Computed values

compound & theory & remark & result \\
\hline
rhenium(0001)/Sr-terminated strontium hafnate (101) (orthorhombic perovskite type) & r2SCAN+rVV10 with HSE06 band edges & - & electron barrier 2.51 eV \\
cubic indium antimonide (110) contacted by hexagonal niobium diboride (10-11) & r2SCAN+rVV10 with HSE06 band edges & this method failed a lab check: a barrier's change between two metals on one substrate & electron barrier -0.284 eV; hole barrier 0.373 eV \\
Sn on AlAs(001) & r2SCAN with HSE06 band edges & this method failed a lab check: a barrier's change between two contacts on one III–V crystal; this method failed a lab check: a barrier's change between two nitrides or other such compounds on Si or Ge & electron barrier 0.696 eV; hole barrier 1.30 eV \\
wurtzite-stannite Cu2MgSiSe4(010) contacted by cubic TiRu(110) & r2SCAN+rVV10 with HSE06 band edges & this method failed a lab check: a barrier's change between two metals on one substrate & electron barrier 1.24 eV; hole barrier 0.873 eV \\
cubic Cu3VS4(110) contacted by tetragonal CoPt(100) & r2SCAN+rVV10 with HSE06 band edges & this method failed a lab check: a barrier's change between two metals on one substrate & electron barrier 0.886 eV; hole barrier 1.12 eV \\
tetragonal germanium dioxide (101) contacted by rutile ruthenium dioxide (101) & r2SCAN+rVV10 with HSE06 band edges & this method failed a lab check: a barrier's change between two metals on one substrate & electron barrier 1.82 eV; hole barrier 1.93 eV \\
monolayer ZrS2 on Ti2CCl2 & r2SCAN+rVV10 with HSE06 band edges & this method failed a lab check: a barrier's change between two contacts, against spectra & electron barrier 0.254 eV; hole barrier 1.73 eV \\
NiSi on Ge(111) & r2SCAN with HSE06 band edges & - & electron barrier 0.578 eV; hole barrier 0.0745 eV \\